Within SCAN, ordered Ga0.8Al0.2P (space group Imm2) (remark: doubtful: it includes the strain energy of another functional's geometry) is found to have a ΔH_f of -0.5 eV atom⁻¹.

A nanosheet of Sb2Te3 (space group R-3m) (2-layer-thick film) was studied in DFT (LDA), where its electron affinity equals 4.6 eV.

Within DFT (PBEsol), Nb2Ta2CN3(010) surface (space group C2/m) (d_slab = 6.0 Å) is found to have a γ_surf of 3.1 J/m^2.

ZrHf2CN2(10-10) surface (space group P-3m1) (d_slab = 5.6 Å) was studied in DFT (PBEsol), where its electronic density of states near the Fermi level (within about 0.2 eV) equals 0.483 states/eV per atom.

Within WC, Al5AsP2Sb2 (space group P1) is found to have a calculated E_gap of 1.1 eV.

A (110)-oriented slab of CeTe (~8 Å thick, outermost Ce replaced by Y) was studied in DFT (LDA), where its vacuum work function equals 3.3 eV.

Within DFT (PBEsol), the (100) surface of α-PbO2 (space group Pbcn) (5.1 Å film) is found to have an ionization potential (IP) of 7.5 eV.

In the lab, Si3N4 (amorphous) shows an electron affinity of 2.1 eV. β-Si3N4(0001) surface (d_slab = 4.4 Å) was studied in HSE06@PBE, where its electron affinity equals 4.2 eV.